Calculated properties

transition-state theory on ωB97M-V//r2SCAN+rVV10 run on amorphous HfO2 with 6.7 OH per nm², reaction O-H* + HfCl4 → O-HfCl3* + HCl at a full inhibitor layer of trichloro(propyl)silane (bound by Si(nPr)Cl3 + H* → SiC3H7Cl2* + HCl; 2.5 per nm²), less one molecule per cell,, 1.19 nm² cell, gas at 10 Pa (remark: not checked against measurements; one patch of a glass that a learned potential made; with estimated vibrations) finished: log₁₀ of the net reaction rate per surface site (s⁻¹) at 150 °C, side reactions ignored = 0.5, log₁₀ of the net reaction rate per surface site (s⁻¹) at 250 °C, side reactions ignored = 2.9, log₁₀ of the net reaction rate per surface site (s⁻¹) at 350 °C, side reactions ignored = 3.9